Task: estimate the r²SCAN+rVV10 result for Cu2Mg2Hg3CdGa2Te10 (No. 5).
Answer: theoretical density 6.15 g/cm3, decomposition energy (negative if stable) 23 meV atom⁻¹ and cohesion energy 2.74 eV atom⁻¹

Q: What does ensemble Monte Carlo (on r²SCAN's valleys corrected by HSE06) give for NaLaCd2Te2S2 (No. 166) (bands: hse06, direction: fastest, kelvin: 300, field: 100, length: 50)?
A: The electron vd,max is 0.68 10⁷ cm/s, the field required for 90% of maximum electron velocity is 25 kV/cm, the field strength at which the electron drift velocity vd peaks is 37 kV/cm, the electron velocity roll-off from the peak field Ep to 2E_p is 24 %, the electron drift velocity at 100 kV/cm is 0.47 10⁷ cm/s and the average carrier energy for electrons under a 100 kV/cm applied field is 0.193 eV.